crystal	symmetry	theory	remark	mixing enthalpy with respect to Fm3̄m ScN and Fm3̄m ScC [meV per atom]
Sc2CN	P4/mmm	DFT-r2SCAN	doubtful: it includes the strain energy of another functional's geometry	40.9